First-principles data

PBEsol ΔSCF on r²SCAN+rVV10 geometries predicts that an O atom (bonded to H and C; donating an H bond to Cl) of intact adsorbed HCOOH on chlorinated monoclinic HfO<sub>2</sub>(-111) surface holding 6.9 bridging and 2.3 terminal Cl per nm² (coverage = 0.76/nm2) (remark: not checked against measurements) has a binding-energy shift ΔE<sub>b</sub> of the O 1s photoemission peak, taking O attached to both H and C in gas-phase HCOOH as zero of -0.73 eV.
HSE06 ΔSCF on r²SCAN geometries gives an O atom (neighbours Ga at 1.86 Å (which has 4 O), Ga at 1.89 Å (4 O), Ga at 1.98 Å (4 O); 1.81 Å from the defect) at an O vacancy (charge +2; the missing O was bonded to 3 Ga; nearest metals Ga at 1.8 Å, Ga at 2.4 Å, Ga at 2.6 Å, Ga at 2.9 Å and Ga at 3.3 Å) in amorphous Ga-Zn oxide (Ga:Zn = 5:1) (remark: not checked against measurements; a learned potential made the glass; includes a lasting rearrangement of the glass; without the cell's charged background, about 0.2 eV higher per unit of positive charge) a XPS chemical shift ΔE<sub>b</sub> of the O 1s level relative to its mean in the defect-free film of 0.66 eV.
PBEsol ΔSCF on r²SCAN geometries gives a pair made of the H interstitial and a Be substitutional on Ga in β-Ga<sub>2</sub>O<sub>3</sub> (charge 0, on the Ga site with 4 O at 1.84 to 1.87 Å, atom: O with 1 Be at 1.69 Å and 3 Ga at 2.04 to 2.08 Å, 1.7 Å from the defect) (remark: such values missed their lab check) an O 1s core-level shift relative to the same site in the perfect crystal of -0.49 eV and an O 1s core-level shift with respect to the site-averaged pristine bulk value of -0.38 eV.
r²SCAN ΔSCF on r²SCAN+rVV10 geometries predicts that an O atom (bonded to C, and to Zr of the surface) of intact adsorbed RuCpEt(CO)2 on hydroxylated monoclinic ZrO2(-111), with 4.5 bridging OH per nm² (coverage 0.75 per nm²) (remark: not checked against measurements) has a core-level O 1s binding-energy shift (relative to O bonded to C in gaseous RuCpEt(CO)2) of -0.25 eV, an initial-state part of the O 1s shift (relative to O bonded to C in gaseous RuCpEt(CO)2) of 0.83 eV and a final-state (screening) part of the O 1s shift (relative to O bonded to C in gaseous RuCpEt(CO)2) of -1.08 eV.
HSE06 ΔSCF on r²SCAN geometries predicts that P on Si's site next to a vacancy of Hf in HfSiO4 (I41/amd) (charge -3, atom: O with 1 P at 1.50 Å and 1 Hf at 2.09 Å, 1.5 Å from the defect) (remark: such values missed their lab check) has an O 1s core-level binding energy shift from the defect-free crystal of -0.60 eV.
PBEsol ΔSCF on r²SCAN geometries gives a pair made of the Cu interstitial and a Mg substitutional on Si in alpha-quartz SiO<sub>2</sub> (P3<sub>2</sub>21, No. 154) (charge -1, atom: O with 1 Si at 1.58 Å, 1 Mg at 1.95 Å and 1 Cu at 1.98 Å, 2.0 Å from the defect) (remark: such values missed their lab check) an O 1s core-level binding energy shift from the defect-free crystal of -2.37 eV.